Computed values

Within r²SCAN+rVV10, CuC6H8O4·2H2O [P-1] is found to have a heat of formation of -0.65 eV per atom.

Lu5In3O [I4/mcm] was studied in r2SCAN, where its heat of formation equals -1.13 eV per atom.